{"formula": "gaseous MoF(OH)", "case": "name: fluoro(hydroxo)molybdenum", "xc": "B2GP-PLYP-D3(BJ)//ωB97X-D3(BJ)", "E(triplet) − E(quintet) [eV]": 0.60}